Calculated properties

With r²SCAN with HSE06 band edges, we obtain for Ta_i in ordered In0.25Al0.75As (P-43m, #215) (chemically ordered alloy) (remark: a lower state may be missing; such peaks were too low in GaN) an emission peak if radiative (hole capture at charge +1) of 0.92 eV.
Calculations on Li_B in Al7BN8 (Cm, #8) (chemically ordered alloy) with r²SCAN with HSE06 band edges + a polaron self-interaction correction (remark: such peaks were too low in GaN) yield an emission peak if radiative (electron capture at charge -1) of 2.59 eV.
Calculations on Pt_Bi in rhombohedral Bi2Te3 with r²SCAN+rVV10 with HSE06 band edges (remark: a charge may not be stable; such peaks were too low in GaN; this method missed its lab check on levels) yield an emission peak if radiative (hole capture at charge 0) of 0.37 eV.
Calculations on Re_Ga in CuAu-ordered Ga0.5Al0.5As (chemically ordered alloy) with r²SCAN with HSE06 band edges (remark: such peaks were too low in GaN) yield an emission peak if radiative (electron capture at charge +1) of 1.13 eV.
With r²SCAN+rVV10 with HSE06 band edges, we obtain for Cr on As's site in monoclinic As2Se3 (P21/c) (on the 4e site with 3 Se neighbours at a mean 2.42 Å) (remark: such peaks were too low in GaN; this method missed its lab check on levels) an emission peak if radiative (hole capture at charge -1) of 1.13 eV.
Calculations on Pd_In in ordered In0.25Al0.75P (P-43m, #215) (chemically ordered alloy) with r²SCAN with HSE06 band edges (remark: such peaks were too low in GaN) yield an emission peak if radiative (electron capture at charge 0) of 1.00 eV.
With r²SCAN with HSE06 band edges, we obtain for Pt_Mg in MgAl2O4 spinel (Fd-3m, #227) (remark: such peaks were too low in GaN) an emission peak if radiative (electron capture at charge +1) of 3.04 eV.
Calculations on Bi_P in zincblende AlP (F-43m, #216) with r²SCAN with HSE06 band edges + a polaron self-interaction correction (remark: such peaks were too low in GaN) yield an emission peak if radiative (electron capture at charge +1) of 1.55 eV.
With r²SCAN with HSE06 band edges, we obtain for K_Y in rhombohedral YOF (R-3m, #166) (remark: such peaks were too low in GaN) an emission peak if radiative (electron capture at charge -1) of 3.85 eV.
Calculations on interstitial Ti in Ga7AlAs8 (F-43m) (an ordered alloy) with r²SCAN with HSE06 band edges (remark: a lower state may be missing; such peaks were too low in GaN) yield an emission peak if radiative (electron capture at charge +2) of 0.89 eV.
Calculations on Gd_Ta in Ta3N5 (Cmcm, #63) (substitutional on Wyckoff letter c (multiplicity 4), nitrogen coordination number 6, mean neighbour distance 2.08 Å) with r²SCAN with HSE06 band edges (remark: such peaks were too low in GaN) yield an emission peak if radiative (electron capture at charge +2) of 0.80 eV.
Calculations on Li_La in rhombohedral LaAlO3 with r²SCAN with HSE06 band edges + a polaron self-interaction correction (remark: such peaks were too low in GaN) yield an emission peak if radiative (electron capture at charge -1) of 3.32 eV.
Calculations on Pb_Cd in ordered Mg0.75Cd0.25Te (P-43m, #215) (chemically ordered alloy) with r²SCAN+rVV10 with HSE06 band edges (remark: such peaks were too low in GaN) yield an emission peak if radiative (electron capture at charge +1) of 1.69 eV.
Calculations on Re_Zr in zircon-type ZrSiO4 with r²SCAN with HSE06 band edges (remark: such peaks were too low in GaN) yield an emission peak if radiative (electron capture at charge +1) of 1.73 eV.
With r²SCAN with HSE06 band edges, we obtain for Ag_i in rutile GeO2 (remark: a lower state may be missing; such peaks were too low in GaN) an emission peak if radiative (electron capture at charge +2) of 0.77 eV.
With r²SCAN with HSE06 band edges, we obtain for Nb_Ta in ferroelectric LiTaO3 (remark: the carriers may be the host's own; a charge may not be stable; such peaks were too low in GaN) an emission peak if radiative (electron capture at charge +3) of 3.17 eV.
With r²SCAN with HSE06 band edges, we obtain for Ti_Ga in ordered Ga0.75Al0.25P (P-43m, #215) (chemically ordered alloy) (remark: such peaks were too low in GaN; this method missed its lab check on levels) an emission peak if radiative (electron capture at charge +1) of 1.24 eV.
Calculations on Ta_i in ordered AlSb0.5As0.5 (P-4m2, #115) (chemically ordered alloy) with r²SCAN+rVV10 with HSE06 band edges (remark: a lower state may be missing; such peaks were too low in GaN) yield an emission peak if radiative (hole capture at charge +1) of 0.63 eV.
With r²SCAN with HSE06 band edges, we obtain for W on Sr's site in Aurivillius-phase SrBi2Ta2O9 (Cmc21) (remark: such peaks were too low in GaN) an emission peak if radiative (hole capture at charge +3) of 1.43 eV.
Calculations on Ge on Se's site in MgZn3Se4 (P-43m) (an ordered alloy) with r²SCAN with HSE06 band edges (remark: such peaks were too low in GaN) yield an emission peak if radiative (hole capture at charge -1) of 1.11 eV.
Calculations on Li on Mo's site in 3R-MoS2 (R3m) with r²SCAN+rVV10 with HSE06 band edges (remark: such peaks were too low in GaN) yield an emission peak if radiative (hole capture at charge -2) of 0.83 eV.
Calculations on interstitial Ru in cubic La2O3 (Ia-3) with r²SCAN with HSE06 band edges (remark: a lower state may be missing; such peaks were too low in GaN) yield an emission peak if radiative (electron capture at charge +3) of 2.21 eV.
With r²SCAN+rVV10 with HSE06 band edges + a polaron self-interaction correction, we obtain for K_Cd in hexagonal CdSe (remark: such peaks were too low in GaN; this method missed its lab check on levels) an emission peak if radiative (electron capture at charge 0) of 0.79 eV.
With r²SCAN with HSE06 band edges, we obtain for Fe_Zn in zincblende ZnS (remark: such peaks were too low in GaN; this method missed its lab check on levels) an emission peak if radiative (electron capture at charge +1) of 2.03 eV.